Task: estimate the DFT-HSE06 result for Mn on Ga's site next to a vacancy of N in wurtzite GaN (P63mc) (charge +1, spin 2, about Cs symmetry, nucleus: Ga with 4 N at 1.93 to 1.95 Å, 3.23 Å from the atom with the most spin, mean of 2 alike) (remark: the isotropic part lacks core polarization).
Answer: ⁶⁹Ga principal hyperfine coupling constant (smallest in magnitude) 14.4 MHz, ⁶⁹Ga A-tensor eigenvalue of intermediate magnitude 15.2 MHz and ⁶⁹Ga principal hyperfine coupling constant (largest in magnitude) 18.6 MHz

Task: estimate the DFT-HSE06 result for the gallium vacancy next to hydrogen at an interstitial site (V_Ga–Hᵢ) in GaP (charge -1, spin 1/2, about Cs symmetry, nucleus: Ga with 4 P at 2.35 to 2.38 Å, 2.35 Å from the atom with the most spin, mean of 2 alike) (remark: the isotropic part lacks core polarization).
Answer: ⁶⁹Ga principal hyperfine coupling constant (smallest in magnitude) -35.7 MHz, ⁶⁹Ga A-tensor eigenvalue of intermediate magnitude -44.3 MHz and ⁶⁹Ga principal hyperfine coupling constant (largest in magnitude) -47.7 MHz

Q: What does DFT-HSE06 give for Li on Ga's site next to Zr on Ga's site in beta-Ga2O3 (C2/m) (charge 0, spin 1/2, on the Ga site with 4 O at a mean 1.84 Å and the Ga site with 6 O at a mean 2.00 Å, about C1 symmetry, nucleus: Ga with 4 O at 1.81 to 1.89 Å, 1.89 Å from the atom with the most spin) (remark: the isotropic part lacks core polarization)?
A: The ⁶⁹Ga principal hyperfine coupling constant (smallest in magnitude) is -78.6 MHz, the ⁶⁹Ga A-tensor eigenvalue of intermediate magnitude is -81.7 MHz and the ⁶⁹Ga principal hyperfine coupling constant (largest in magnitude) is -83.7 MHz.

Q: What does DFT-HSE06 give for a boron-on-gallium substitution next to the arsenic vacancy (B_Ga–V_As) in AsGa (charge 0, spin 1/2, about Cs symmetry, nucleus: Ga with 4 As at 2.45 to 2.49 Å, 3.92 Å from the atom with the most spin, mean of 2 alike) (remark: this charge is never the stable one; the isotropic part lacks core polarization)?
A: The ⁶⁹Ga principal hyperfine coupling constant (smallest in magnitude) is 47.4 MHz, the ⁶⁹Ga A-tensor eigenvalue of intermediate magnitude is 48.0 MHz and the ⁶⁹Ga principal hyperfine coupling constant (largest in magnitude) is 51.4 MHz.

Q: What does DFT-HSE06 give for a lithium-on-zinc substitution next to a magnesium-on-zinc substitution (Li_Zn–Mg_Zn) in GaInO₄Zn (P2/m) (Ga and Zn ordered in rows, charge +1, spin 1, about Cs symmetry, nucleus: Ga with 5 O at 1.87 to 2.12 Å, 1.92 Å from the atom with the most spin, mean of 2 alike) (remark: the isotropic part lacks core polarization)?
A: The ⁶⁹Ga principal hyperfine coupling constant (smallest in magnitude) is -40.0 MHz, the ⁶⁹Ga A-tensor eigenvalue of intermediate magnitude is -41.1 MHz and the ⁶⁹Ga principal hyperfine coupling constant (largest in magnitude) is -42.3 MHz.

Q: What does DFT-HSE06 give for a gallium-on-aluminum substitution next to a lithium-on-aluminum substitution (Ga_Al–Li_Al) in AlN (charge -1, spin 1/2, about Cs symmetry, nucleus: Ga with 4 N at 1.92 to 1.97 Å, part of the defect, 1.93 Å from the atom with the most spin) (remark: the isotropic part lacks core polarization)?
A: The ⁶⁹Ga principal hyperfine coupling constant (smallest in magnitude) is -90.2 MHz, the ⁶⁹Ga A-tensor eigenvalue of intermediate magnitude is -90.8 MHz and the ⁶⁹Ga principal hyperfine coupling constant (largest in magnitude) is -92.0 MHz.